Simulation summary

| crystal | symmetry | case | theory | result | expt. |
|---|---|---|---|---|---|
| Mg<sub>3</sub>V<sub>2</sub>O<sub>8</sub>(0001) surface | #166 | slab thickness = 13.7 Å | PBEsol | calculated E<sub>g</sub> (direct) 1.364 eV | bulk Mg3V2O8 (Cmce): optical gap 3.85 eV (fundamental absorption boundary, optical absorption) |
| Cs2SeF4Cl2 | I4/m | (101) surface, 11.6 Å film | HISS+SOC | calculated E<sub>g</sub> (direct) 4.402 eV | - |
| RbMgSb | P4/nmm | (100) surface, 12.1 Å film | HSEsol+SOC | calculated E<sub>g</sub> (direct) 1.298 eV | - |
| Ag2HgGeS3Se | Cm | - | HISS+SOC | calculated E<sub>g</sub> (direct) 1.478 eV | - |
| HfSeHBr | #160 | two-dimensional (2D) nanosheet, 1 monolayer | HSE06+D3(BJ) | calculated E<sub>g</sub> (direct) 3.053 eV; harmonic average of the effective mass of holes over crystal directions 0.504 m_e | - |
| Ag4TeO5 | I4/m | (001) surface, 7.8 Å film | HSE06 | calculated E<sub>g</sub> (direct) 1.576 eV | - |
| AuRhO<sub>2</sub>(10-10) surface | #194 | slab thickness = 13.3 Å | HISS+SOC | calculated E<sub>g</sub> (direct) 1.738 eV | - |
| KCdSbCl<sub>6</sub>(11-20) surface | #149 | slab thickness = 13.7 Å | optB86b-vdW | calculated E<sub>g</sub> (direct) 3.311 eV | - |
| Ca2PbI6 | P-31m | sheet, 2 layers | rVV10 | calculated E<sub>g</sub> (direct) 3.239 eV | - |
| Ge<sub>2</sub>Si<sub>3</sub>(110) surface | #15 | d<sub>slab</sub> = 4.7 Å, hydrogen termination | HSE06 | calculated E<sub>g</sub> (direct) 3.774 eV | - |
| Bi<sub>2</sub>S<sub>2</sub>Te | #166 | two-dimensional (2D) nanosheet, 2-layer slab | r²SCAN+rVV10 | calculated E<sub>g</sub> (direct) 1.533 eV | - |
| Pb2SBr2 | Cmcm | sheet, 2 layers | mBEEF | calculated E<sub>g</sub> (direct) 2.354 eV | - |
| Sr<sub>2</sub>ZnNAs | #11 | - | TM | calculated E<sub>g</sub> (direct) 0.847 eV | - |
| Y<sub>2</sub>CI<sub>2</sub> | #164 | - | rVV10 | calculated E<sub>g</sub> (direct) 0.875 eV | - |
| NaO(110) surface | #64 | slab thickness = 8.6 Å | r²SCAN+D3(BJ)-ATM | calculated E<sub>g</sub> (direct) 2.573 eV | - |
| Na<sub>2</sub>TiO<sub>3</sub>(001) surface | #15 | slab thickness = 5.0 Å | HSE12s | calculated E<sub>g</sub> (direct) 4.968 eV | - |